Formula & Symmetry & System & Method & Remark & Result \\
\hline
Au4Pd3Y(100) & #139 & 4.1 Å film & DFT-PBEsol & - & specific surface energy 1.41 J/m² \\
Sn3V2S10 & #12 & 2D sheet, 1 layer & HSE06+D3(BJ) & doubtful: the cells may be in different spin or electronic states, so their differences needn't come from the stated change & ionization potential (IP) 6.67 eV \\
SnGe2C & #187 & neutral vacancy on the Sn sublattice, 32-atom cell & r²SCAN+D3(BJ) & doubtful: the moment doesn't fit the electron count, so bands are partly filled on this k-mesh & calculated highest occupied to lowest unoccupied eigenvalue gap 0.000 eV \\
RuLaNAs(100) & #129 & 4.0 Å film & DFT-HSE06 & - & average DOS within approximately ±0.2 eV of the Fermi level 0.508 states/eV per atom \\
Sc4CoAl3 & P4/mmm & - & optPBE-vdW & - & average DOS within approximately ±0.4 eV of the Fermi level 0.529 states/eV per atom; spin polarization near the Fermi level 7.49 %; maximum site-projected spin moment 0.920 μB \\
Pb4Se3Te & #139 & neutral H interstitial, 40-atom cell, from the pure elements & MS1 & doubtful: it includes the strain energy of another functional's geometry & E_f 0.92 eV \\
Zn2NiSc3(100) & #65 & 11.6 Å film & DFT-PBEsol & - & specific surface energy 1.36 J/m² \\
GaIn4PAs4 & #8 & - & DFT-HSE06 & - & calculated largest spacing between adjacent energy levels near the Fermi level 0.658 eV; calculated highest occupied to lowest unoccupied eigenvalue gap 0.658 eV \\
2H-NbSe2 & - & Br atom occupying a Se lattice site, 1 in 16 & r²SCAN+D3(BJ) & - & a-axis lattice constant 3.458 Å; c lattice constant 12.95 Å; ⟨d_NN⟩ (dopant site, 3-fold coordination) 2.719 Å; change in average atomic volume 0.428 % \\
V2W2S5Te3 & #156 & neutral Cu interstitial, 36-atom cell, from the pure elements & rVV10 & - & E_f -0.28 eV \\
Cd6MgTe7 & #44 & neutral Mg self-interstitial, 28-atom cell & DFT-HSE06 & - & calculated largest spacing between adjacent energy levels near the Fermi level 0.866 eV; calculated highest occupied to lowest unoccupied eigenvalue gap 0.866 eV \\
AlIn4As3Sb2(010) & #8 & 6.5 Å film & DFT-PBEsol & - & CBM depth below vacuum 4.58 eV \\
NiPt2Co & #166 & - & MACE-MPA-0 (machine-learned potential) & - & formation enthalpy -0.05 eV atom⁻¹ \\
enargite-type Cu3PS4 & - & Sb atom occupying a S lattice site (site 1 of 3), 1 in 16 & PBEsol+D3(BJ) & doubtful: the moment doesn't fit the electron count, so bands are partly filled on this k-mesh & total magnetic moment per cell 0.776 μB; maximum site-projected spin moment 0.254 μB \\
Nb3N2(10-11) & #167 & 8.7 Å film & mBEEF & - & work function Φ 3.27 eV \\
Fe4YGe2 & - & thin film exposing the (100) face, about 7 Å thick, with Si for the outermost Ge & BEEF-vdW & - & average DOS within approximately ±0.2 eV of the Fermi level 0.914 states/eV per atom; spin polarization near the Fermi level -16.81 %; maximum site-projected spin moment 2.084 μB \\
AuK5P2 & #194 & Cs atom occupying a K lattice site (next to 7 K and 4 P), 1 in 30 & r²SCAN+D3(BJ) & - & energy of substitution 0.08 eV \\
PdPtZrMg & #216 & neutral Pd antisite on the Pt site, 32-atom cell & DFT-HSE06 & - & average DOS within approximately ±0.4 eV of the Fermi level 0.493 states/eV per atom \\
Ga5InP6 & #6 & neutral vacancy on the Ga sublattice (site 2 of 5), 24-atom cell & DFT-HSE06 & doubtful: the moment doesn't fit the electron count, so bands are partly filled on this k-mesh & calculated largest spacing between adjacent energy levels near the Fermi level 1.033 eV; calculated highest occupied to lowest unoccupied eigenvalue gap 0.000 eV; total magnetic moment per cell 1.25 μB; maximum site-projected spin moment 0.262 μB \\
GaNiPtSc & #187 & - & DFT-PBEsol & - & average DOS within approximately ±0.2 eV of the Fermi level 0.649 states/eV per atom; polycrystalline shear modulus in the Voigt-Reuss-Hill approximation 46.55 GPa; Young's modulus (Voigt–Reuss–Hill average) 126.5 GPa; stiffness matrix element C11 213.5 GPa; stiffness matrix element C12 137.6 GPa; stiffness matrix element C13 102.9 GPa \\
Ag2ZnSiTe4 & I-42m & Ge substituting for Si, 1 in 5 & DFT-HSE06 & doubtful: it includes the strain energy of another functional's geometry & energy of substitution 0.07 eV \\
Al4As3Sb & #156 & - & DFT-PBEsol & - & calculated largest spacing between adjacent energy levels near the Fermi level 0.375 eV; calculated highest occupied to lowest unoccupied eigenvalue gap 0.375 eV \\
Mg3Cd3S2Se4 & Cm & Sb substituting for Se (site 2 of 4), 1 in 12 & DFT-PBEsol & - & total magnetic moment per cell 1 μB; maximum site-projected spin moment 0.284 μB \\
Al2In3N4As & #160 & - & PET-MAD-S 1.6 (machine-learned potential) & - & lowest optical-branch frequency at the BZ center (negative for an imaginary mode) 46.36 cm^-1 \\